Calculated properties

4H-SiC, In replacing Si (In_Si), 4H polytype, hexagonal (h) Si site, charge -1, no free-carrier scattering, 1e20 defects/cm³ / HSE06 (partly with r²SCAN force constants) + T-matrix and Boltzmann transport (remark: the same calculation in r2SCAN missed its lab check on dopants that give free carriers; the defect's scattering is probably a little low; from a small supercell, whose images affect the defect strongly) / κ_lat perpendicular to c at room temperature 182 W m⁻¹ K⁻¹ / lattice contribution to the thermal conductivity in the c direction at room temperature 158 W m⁻¹ K⁻¹